{"formula": "Na2CeMnCl8", "sg": "P2/m", "xc": "r2SCAN+U+rVV10", "mean spins with what they induce (Mn) [μB]": 5}
{"formula": "potassium rhenium fluoride K2ReF6", "sg": "P-3m1, trigonal", "xc": "r2SCAN", "mean spins with what they induce (Re) [μB]": 3}
{"formula": "MnCaP2O7", "sg": "P-1, triclinic", "xc": "r2SCAN+U", "mean spins with what they induce (Mn) [μB]": 5}
{"formula": "FeSn2F6", "sg": "P21/c", "xc": "r2SCAN+U", "mean spins with what they induce (Fe) [μB]": 4}
{"formula": "barium aluminum ruthenium oxide Ba2AlRuO6", "sg": "R-3m, rhombohedral", "xc": "r2SCAN", "mean spins with what they induce (Ru) [μB]": 2.82}
{"formula": "ordered Cd0.5Zn0.5NiF4", "sg": "Cmmm, orthorhombic", "xc": "r2SCAN+U", "mean spins with what they induce (Ni) [μB]": 2}
{"formula": "VCaSb2O8", "sg": "Cmmm, orthorhombic", "xc": "r2SCAN+U", "mean spins with what they induce (V) [μB]": 1}
{"formula": "mercury iridium fluoride HgIrF6", "sg": "R-3, rhombohedral", "xc": "r2SCAN", "mean spins with what they induce (Ir) [μB]": 1}
{"formula": "CuV2(NH3)2O6", "sg": "P2/c", "xc": "r2SCAN+U", "mean spins with what they induce (Cu) [μB]": 1}
{"formula": "LiCoAsO4", "sg": "Pnma", "xc": "r2SCAN+U", "mean spins with what they induce (Co) [μB]": 3}
{"formula": "Hf4Fe2Al5", "sg": "P2/m", "xc": "r2SCAN", "mean spins with what they induce (Fe) [μB]": 0.82}
{"formula": "CrGaTeO6", "sg": "P42nm, tetragonal", "xc": "r2SCAN+U", "mean spins with what they induce (Cr) [μB]": 3}
{"formula": "sodium bismuth chromium selenide Na3Bi2CrSe6", "sg": "C2/m, monoclinic", "xc": "r2SCAN+rVV10", "mean spins with what they induce (Cr) [μB]": 3}
{"formula": "Sr2LuOsO6", "sg": "P21/c", "xc": "r2SCAN", "mean spins with what they induce (Os) [μB]": 2.88}
{"formula": "lead manganese tin chloride Pb2MnSnCl8", "sg": "P2/m, monoclinic", "xc": "r2SCAN+U+rVV10", "mean spins with what they induce (Mn) [μB]": 5}
{"formula": "thallium europium iodide TlEuI3", "sg": "Cmcm, orthorhombic", "xc": "r2SCAN+U", "mean spins with what they induce (Eu) [μB]": 6.96}
{"formula": "CrSnS2O8", "sg": "C2/m, monoclinic", "xc": "r2SCAN+U", "mean spins with what they induce (Cr) [μB]": 4}
{"formula": "Co-Zn compound CoZn3", "sg": "P63/mmc, hexagonal", "xc": "r2SCAN", "remark": "With all its spins parallel, the crystal lies 67 meV per spin above this order in r2SCAN, which is far more than in the model. So its spins don't follow the model, and none of these values can be relied on", "mean spins with what they induce (Co) [μB]": 1.36}
{"formula": "Li-Eu-Bi compound LiEuBi", "sg": "Pnma, orthorhombic", "xc": "r2SCAN+U", "mean spins with what they induce (Eu) [μB]": 6.98}
{"formula": "Eu2SnO4", "sg": "Pbam", "xc": "r2SCAN+U", "mean spins with what they induce (Eu) [μB]": 6.99}
{"formula": "perovskite VScO3", "xc": "r2SCAN+U", "mean spins with what they induce (V) [μB]": 2}
{"formula": "vanadium technetium oxide VTc2O9", "sg": "Cmc21, orthorhombic", "xc": "r2SCAN", "mean spins with what they induce (V) [μB]": 0.84}
{"formula": "Sr2TiRuO6", "sg": "P4/mmm", "xc": "r2SCAN", "mean spins with what they induce (Ru) [μB]": 1.99}
{"formula": "strontium tantalum vanadium oxide Sr2TaVO6", "sg": "I4/m, tetragonal", "xc": "r2SCAN", "mean spins with what they induce (V) [μB]": 1.93}